* orthorhombic ordered AlP0.5Sb0.5 in Pmc21, no. 26, ε_biax = -1% in the (001) plane: r2SCAN strain-induced change in total energy 2.516 meV/atom, mean in-plane stress (negative in compression) -1.658 GPa
* rhombohedral WSTe in R3m, no. 160, ε_biax = -0.5% in the (0001) plane: rev-vdW-DF2 strain-induced change in total energy 0.794 meV/atom, mean in-plane stress (negative in compression) -1.063 GPa
* RuSe2 in C2/m, +2.4% shear strain between [001] and [010]: rVV10 strain-induced change in total energy 2.286 meV/atom, shear stress τ 1.444 GPa
* LuSc3S4F4 in I4mm, +2.25% biaxial strain in the (110) plane, other dimensions held: r²SCAN+SOC strain-induced change in total energy 11.56 meV/atom, mean in-plane stress (negative in compression) 5.421 GPa
* MnP-type PtGe in Pnma, -1.5% biaxial strain in the (100) plane: SevenNet-0 (machine-learned potential) strain-induced change in total energy 2.029 meV/atom, mean in-plane stress (negative in compression) -1.315 GPa
* trigonal silver aluminium diselenide in P3m1, no. 156, under uniaxial strain of +0.5% in the [1-100] direction: PBEsol strain-induced change in total energy 0.119 meV/atom, applied uniaxial stress (σ > 0 for tension) 0.391 GPa
* L12 Pt3Ni in Pm-3m, +4.5% shear strain between [110] and [001]: HSE06 (remark: doubtful: the cells may be in different spin or electronic states, so their differences needn't come from the stated change) strain-induced change in total energy -116.2 meV/atom
* trigonal Zr2TaSiC4 in P3m1, no. 156, ε_biax = +1.5% in the (11-20) plane: MACE-MPA-0 (machine-learned potential) strain-induced change in total energy 4.541 meV/atom, mean in-plane stress (negative in compression) 3.445 GPa
* monoclinic AlBiSe in P21/m, no. 11, under uniaxial strain of +1.2% in the [010] direction: rVV10 strain-induced change in total energy 0.724 meV/atom, applied uniaxial stress (σ > 0 for tension) 0.628 GPa
* trigonal HfSiC2 in P3m1, no. 156, +1% [0001] uniaxial strain, lateral dimensions fixed: PBEsol strain-induced change in total energy 0.824 meV/atom, applied uniaxial stress (σ > 0 for tension) 2.374 GPa
* Sn2PtS3Se3 in Cm, +2% biaxial strain in the (001) plane: r²SCAN+rVV10 strain-induced change in total energy 8.748 meV/atom, mean in-plane stress (negative in compression) 2.956 GPa
* trigonal Ga2BP3 in P3m1, no. 156, +2.4% [0001] uniaxial strain, lateral dimensions fixed: PBEsol strain-induced change in total energy 6.779 meV/atom, applied uniaxial stress (σ > 0 for tension) 5.453 GPa
* rhombohedral ordered Mg0.4Cd0.6Se0.2Te0.8 in R3m, no. 160, ε_biax = +2.4% in the (10-10) plane: r²SCAN+rVV10 strain-induced change in total energy 7.041 meV/atom, mean in-plane stress (negative in compression) 1.431 GPa
* monoclinic As2Se3 in P21/c, -3% uniaxial strain along [001]: MACE-MPA-0+D3(BJ) (machine-learned potential) (remark: doubtful: it relaxed to a cell whose proportions differ from the given one's by over 8%) strain-induced change in total energy 4.737 meV/atom, applied uniaxial stress (σ > 0 for tension) -1.923 GPa
* orthorhombic InGaO3 in Cmc21, no. 36, under uniaxial strain of +0.75% in the [100] direction: rVV10 strain-induced change in total energy 0.381 meV/atom, applied uniaxial stress (σ > 0 for tension) 1.246 GPa
* hexagonal molybdenum mononitride in P63/mmc, no. 194, under uniaxial strain of +0.5% in the [0001] direction: MACE-MPA-0 (machine-learned potential) strain-induced change in total energy 0.570 meV/atom, applied uniaxial stress (σ > 0 for tension) 3.660 GPa
* Mg3SSe2 in Immm, +1% biaxial strain in the (001) plane: SOGGA11 strain-induced change in total energy 1.594 meV/atom, mean in-plane stress (negative in compression) 1.407 GPa
* orthorhombic ordered In0.8Ga0.2As0.2Sb0.8 in Imm2, no. 44, +2.4% (001) biaxial strain, out-of-plane dimension fixed: optPBE-vdW strain-induced change in total energy 9.755 meV/atom, mean in-plane stress (negative in compression) 1.824 GPa
* monoclinic ordered Na0.5Li0.5AuPbTe2 in P2, no. 3, under uniaxial strain of -2% in the [100] direction: r2SCAN strain-induced change in total energy 1.167 meV/atom, applied uniaxial stress (σ > 0 for tension) -0.567 GPa
* tetragonal ordered In0.8Al0.2Sb in I-4m2, no. 119, +0.75% shear, axes [110] and [001]: AM05 strain-induced change in total energy 0.162 meV/atom, shear stress τ 0.207 GPa
* monoclinic calcium wolframate in P2/c, no. 13, ε_biax = +1.6% in the (100) plane: r2SCAN strain-induced change in total energy 3.549 meV/atom, mean in-plane stress (negative in compression) 2.715 GPa
* D022 niobium trialuminide, ε_biax = -0.8% in the (110) plane: MACE-MPA-0 (machine-learned potential) strain-induced change in total energy 2.631 meV/atom, mean in-plane stress (negative in compression) -3.482 GPa
* tetragonal ordered Mg0.2Cd0.8O in I-4, no. 82, under uniaxial strain of -1.5% in the [001] direction: MACE-MPA-0 (machine-learned potential) strain-induced change in total energy 0.346 meV/atom, applied uniaxial stress (σ > 0 for tension) -0.450 GPa
* GeSi2 in I-4m2, -2.4% uniaxial strain along [001]: PBEsol strain-induced change in total energy 4.097 meV/atom, applied uniaxial stress (σ > 0 for tension) -2.550 GPa
* SrCa5O6 in C2/m, -1.5% biaxial strain in the (001) plane: rigid-ion Morse (force field) strain-induced change in total energy 3.438 meV/atom, mean in-plane stress (negative in compression) -2.641 GPa
* orthorhombic ordered YSc0.5In0.5N2 in Cmmm, no. 65, ε_biax = -1.2% in the (001) plane: r2SCAN strain-induced change in total energy 4.816 meV/atom, mean in-plane stress (negative in compression) -4.874 GPa
* LaNbO4 in I41/a, +1.6% biaxial strain in the (001) plane: TM strain-induced change in total energy 4.927 meV/atom, mean in-plane stress (negative in compression) 3.742 GPa
* WC-type TaC in P-6m2, +1.12% shear strain between [11-20] and [1-100]: PET-OMat-S (machine-learned potential) strain-induced change in total energy 0.587 meV/atom, shear stress τ 1.591 GPa
* AlAsO4 in P3121, +0.75% biaxial strain in the (0001) plane: PBEsol strain-induced change in total energy 0.288 meV/atom, mean in-plane stress (negative in compression) 0.433 GPa
* tetragonal LiBiOSe in P4/nmm, no. 129, ε_biax = -2.25% in the (001) plane: AM05+SOC strain-induced change in total energy 8.669 meV/atom, mean in-plane stress (negative in compression) -3.559 GPa
* cubic MnPd2Pb in Fm-3m, no. 225, ε_biax = +2.4% in the (001) plane: PET-OMat-S (machine-learned potential) strain-induced change in total energy 0.869 meV/atom, mean in-plane stress (negative in compression) 0.375 GPa
* tetragonal RbAuC2 in P4/mmm, no. 123, -4.5% [001] uniaxial strain, lateral dimensions fixed: r2SCAN strain-induced change in total energy 76.23 meV/atom, applied uniaxial stress (σ > 0 for tension) -22.50 GPa